## SF6(ads) on clean Pd(111), adsorbed as the whole molecule, 0.95 per square nanometre
vdW-DF2 results
remark: the same calculation in r2SCAN+rVV10 missed its lab check
binding energy to the surface (negative if bound): -0.26 eV

## wurtzite aluminum nitride (space group P63mc, #186), Os_Al, net magnetization 3 μB (q = -2), 2 μB (q = -3)
DD-r2SCAN results
remark: such values missed their lab check
Franck–Condon relaxation energy in charge state -2 after a vertical transition from charge state -3: 0.97 eV
electron–phonon coupling strength (Huang–Rhys factor) in charge state -2, from the geometry of charge state -3: 41
effective phonon energy ħΩ in charge state -2, along the -2/-3 configuration coordinate: 20 meV
Franck–Condon relaxation energy in charge state -3 after a vertical transition from charge state -2: 1.01 eV
electron–phonon coupling strength (Huang–Rhys factor) in charge state -3, from the geometry of charge state -2: 36
effective phonon energy ħΩ in charge state -3, along the -2/-3 configuration coordinate: 24 meV

## Hf-site Ga near the a-HfO2/a-In3GaZn2O8 interface, d = 1.4 Å from interface 1 into a-HfO2, local coordination 6 × O
TASK results
remark: one site in one model; one charge is only metastable; the glass itself may hold the carrier; the same calculation in HSE06 missed its lab check
thermodynamic charge-state transition energy (0/-1) measured from the valence band top of amorphous In3GaZn2O8: -0.90 eV

## 4H-silicon carbide, Fe_C, 4H polytype, quasi-cubic (k) C site, charge state +1, 1 unpaired electron, Fe relaxed off-site into an interstitial-beside-vacancy configuration, no free-carrier scattering, 1×10²⁰ cm⁻³, direction-averaged
PBEsol (partly with r2SCAN force constants) + T-matrix and Boltzmann transport results
remark: the same calculation in r2SCAN missed its lab check on dopants that give free carriers; the defect's scattering is probably a little low; leaves out scattering by the defect's spin or reorientation; may not be converged in the phonon mesh; from a small supercell, whose images affect the defect strongly
phonon thermal conductivity at 300 K with defect-induced force-constant changes but no mass difference: 141 W/mK

## substrate-free film of 6 cation layers cut parallel to (0001) from a wurtzite-type ZnO crystal (P63mc), (2×2) surface cell of 36 Å², F⁻ added to the positive face and H⁺ to the negative face, 1 of each
r2SCAN+rVV10 results
remark: not checked against measurements; unsure, as the film's gap is nearly or fully closed in r2SCAN+rVV10; includes the effect of the field from its faces' net charge; the bare film is only metastable
ΔE per surface charge pair added by HF uptake, vs. the bare slab (negative if favorable): -4.030 eV

## 2×1 reconstructed (001) surface of 3C-SiC covered with H, neutral Ga atom on Si's site, 1.52 nm² supercell
r2SCAN+rVV10 results
remark: a carrier lies partly on the slab's underside
average Ga-host bond distance d_avg (surface atomic layer): 2.23 Å
mean nearest-neighbour Ga–host distance in the third atomic layer, between dimer rows: 2.00 Å
mean Ga–host bond distance at a third-layer site beneath a dimer row: 2.48 Å
average Ga–host bond length, ninth atomic layer: 2.00 Å
average Ga bond length to host neighbours in the surface layer, that site's H removed: 2.40 Å

## H-covered GaN(0001), neutral P atom on N's site, H on three top atoms in four, 1.05 nm² cell
ωB97M-V//r2SCAN+rVV10 results
remark: r2SCAN+rVV10 missed its lab check
E_seg (layer 6 → layer 2), negative if favorable: -1.24 eV

## excess Co atom in non-crystalline TeO2, Fermi level in the centre of the gap
r2SCAN results
remark: not checked against measurements; a learned potential made the glass
ground-state charge state: 2 e

## amorphous InGaZnO_x (In/Ga/Zn molar ratio 4/2/3), O atom (neighbours Ga at 2.04 Å (which has 5 O), Zn at 2.06 Å (4 O), In at 2.11 Å (4 O), In at 2.26 Å (6 O); 2.77 Å from the defect) at an O vacancy (charge +2; the missing O was bonded to 1 In, 1 Ga and 1 Zn; nearest metals In at 2.3 Å, Zn at 2.7 Å, Zn at 2.7 Å, Ga at 3.2 Å and Ga at 3.4 Å)
LAK on r2SCAN geometries results
remark: such values missed their lab check; a learned potential made the glass; includes a lasting rearrangement of the glass
oxygen-17 quadrupolar coupling C_Q: -3.34 MHz
η (EFG): 0.19

## Ga_Al defect near the Al2O3-on-Al0.25Ga0.75N(0001) interface, a-Al2O3/Al0.25Ga0.75N(0001) Ga-face, interface 1, 4.8 Å into the a-Al2O3, site bonded to 4 O
HISS results
remark: one site in one model; the same calculation in HSE06 missed its lab check
0/-2 CTL relative to the Al0.25Ga0.75N VBM: 4.32 eV

## α-cristobalite SiO2(101) surface with 4.9 single silanol groups per nm², band of the torsion of OH bonded to Si (one mode per cell) at the reacting site before the step O-HfCl3* + MeOH → O-HfCl2(OMe)* + HCl (earlier: HfCl4 binds at O-H and loses Cl as HCl), 1.6 nm² surface cell
PBEsol results
remark: not checked against measurements; rough, from few k-points
per-cell infrared absorption intensity summed over x and y in the surface plane: 110 km/mol

## In diffusion along the Σ7 (21-30)[0001] symmetric tilt grain boundary in hcp Ru
PBEsol results
remark: the same calculation in r2SCAN missed its lab check
activation energy for diffusion along [0001] (including any defect formation energy): 3.73 eV

## N on Si's site near the interface of pseudomorphic Si0.75Ge0.25 on Si(001), 7.2 Å into the Si from interface 1, Si coordination 4
TASK results
remark: one site in one model; the same calculation in HSE06 missed its lab check
U_eff (q = 0): 0.62 eV

## Cl loss from adsorbed AlCl3 to give AlCl2* and Cl* on the Al/Co termination of CoAl(110) after preadsorption of 3.3 CH2CHCH2/nm², supercell area of 0.91 nm²
optB88-vdW//rev-vdW-DF2 results
remark: the same calculation in rev-vdW-DF2 missed its lab check on clean surfaces' barriers; the barrier may be too high, as the path starts above the reactants' lowest state; the saddle has no imaginary mode on a rigid slab; the layer rearranges into a higher form than its reference, and a lower one may exist; the clean surface's value is doubtful
change in transition-state energy from the clean surface, with both energies relative to the gas: -0.07 eV

## a-In-Ga-O (cation ratio In:Ga = 1:5), Ga atom (bonded to 5 O; 3.16 Å from the defect) at an O vacancy holding one H (charge +1; as H on metal; the missing O was bonded to 3 Ga; nearest metals Ga at 1.5 Å, Ga at 1.9 Å, Ga at 3.4 Å, Ga at 3.6 Å and Ga at 3.6 Å)
LAK on r2SCAN geometries results
remark: such values missed their lab check; a learned potential made the glass; includes a lasting rearrangement of the glass; the sign means little, as η is near 1
⁷¹Ga quadrupole coupling C_Q (eQV_zz/h): -15.2 MHz

## aluminum-doped Si3Ge (P-4m2) containing 1.9×10²⁰ cm⁻³ of substitutional Al_Si (0.521% of that sublattice), ordered alloy, neutral dopant supercell, mm2 site bonded to 2 Si and 2 Ge, cell not relaxed after doping (undoped r2SCAN lattice), no spin-orbit
TASK on r2SCAN geometries results
remark: the same calculation in HSE06 missed its lab check; another form is close in energy, and other methods may prefer it
calculated band-gap change ΔEg for jellium hole doping of the pure host to the same carrier concentration: 0.004 eV
conductivity effective mass of the undoped host with an equal hole concentration in jellium: 0.287 m₀
unscreened plasma frequency ħω_p (undoped host, same hole density, compensating jellium): 0.952 eV

## Ge vacancy near the SiO2/strained Si0.75Ge0.25(110) interface (in-plane lattice parameter of Si), 2.9 Å deep in Si0.75Ge0.25 from interface 1, site coordinated by 1 Ge and 3 Si
TASK results
remark: one site in one model; one charge is only metastable; a nearby site is lower; a lower state of another sort isn't counted; not converged with the cell's size; the same calculation in HSE06 missed its lab check
+1/0 CTL relative to the Si0.75Ge0.25 VBM: -0.40 eV

## Ni(CH3CH(CH3)NC(CH3)NC(CH3)CH3) adsorbed on Al-terminated Ni2Al3(10-11)
rev-vdW-DF2 results
remark: this method missed its lab check
formation energy relative to Ni(s), CH4(g), NH3(g) and H2(g): 4.58 eV

## TS3 for Si–N cleavage in Si(OH)3-NHSiH3 (Si3N4 cluster model) by HF2⁻ in water, 4 further explicit waters, etchant at 1 mol/L, associative path; at this point: Si-N breaks
ωB97M-V/SMD//B3LYP-D4 results
Wiberg bond index of the Si–N bond to the leaving group: 0.21
IAO-derived charge of the silicon center: 1.93 e
q_IAO(leaving N): -0.97 e

## regular gallium–oxygen bond near the interface of amorphous SiO2 on β-Ga2O3(-201), 0.0 Å into the β-Ga2O3 from interface 1, total charge 0, reaction: Ga-O + NH3 → Ga-NH2 + H-O
HSE06 results
remark: one path at one site in one model; an end point may not be fully relaxed; not checked against measurements
energy of the reaction-path end point relative to the neutral site and NH3 at infinite separation: 0.89 eV

## bixbyite indium(III) oxide (space group Ia-3, #206), Pd_In, charge 0, spin 1/2, on the In site with 6 O at a mean 2.18 Å, about Ci symmetry, nucleus: In with 6 O at 2.14 to 2.24 Å, 3.35 Å from the atom with the most spin, mean of 2 alike, the higher in axial coupling's size of 2 such
PBEsol on HSE06 geometries results
remark: the sign means little, as η is near 1
indium-115 quadrupole coupling constant eQV_zz/h: -73.8 MHz

## α-quartz germania (space group P3121, #152), F_O, net magnetization 0 μB (q = +1), 1 μB (q = 0)
r2SCAN results
remark: one charge is never the lowest (negative U); such energies were too low in their lab check
vertical photoionization energy for electron emission from charge state 0: 2.80 eV
vertical photoluminescence energy for hole capture at charge 0: 1.42 eV

## Ru(PF3)2 adsorbed on CsCl-type RuSi(110), Ru/Si termination, P precoverage 6.2 nm⁻², supercell area of 0.97 nm²
rev-vdW-DF2 results
remark: the surface itself rearranges; the layer rearranges into a higher form than its reference, and a lower one may exist
minimum bond length from adsorbed-species ruthenium to surface phosphorus: 2.30 Å
minimum bond length from adsorbed-species ruthenium to surface silicon: 2.57 Å
shortest Ru_ads–Ru_surf distance: 2.77 Å
largest Ru-P bond length inside the adsorbate: 2.22 Å
largest F-P bond length inside the adsorbate: 1.58 Å

## Al(C2H5)3 on the Al-terminated (100) surface of NiAl
detailed balance with unit sticking on rev-vdW-DF2 results
remark: this method missed its lab check on binding energies; some starts fell apart, so it may be short-lived
log10 of the rate constant for desorption in s⁻¹ at 200 °C: 3.0
log10 of the rate constant for desorption in s⁻¹ at 300 °C: 5.6
log10 of the rate constant for desorption in s⁻¹ at 400 °C: 7.5